DFT results

Na2TeO4 (Imma); r2SCAN; ρ: 4.07 g/cc; energy above the lowest-energy combination of other phases: 65 meV/atom; cohesive energy per atom: 3.75 eV/atom; vs experiment: Na2TeO4 (orthorhombic, Pbcn): density 4.28 g/cm³ (measured density)
Ta2C (No. 58); PBE; ρ: 14.87 g/cc; energy above the lowest-energy combination of other phases: 36 meV/atom; cohesive energy per atom: 8.62 eV/atom; DOS at the Fermi level: 0.27 per eV per atom; vs experiment: Ta2C (hexagonal): density 15.1 g/cm³ (298 K), cohesive energy 8.58 eV per atom (atomization energy from thermochemical data at 298 K)